Calculated properties

Within r2SCAN-D4//ωB97X-D3(BJ), the gas-phase dissociative electron attachment e⁻ + MoCp2(NH2)2 → MoCp(NH2)2⁻ + Cp (remark: not checked against measurements; a ground state's spin is unsure) is found to have a thermochemical threshold Eth(0 K) of 1.89 eV.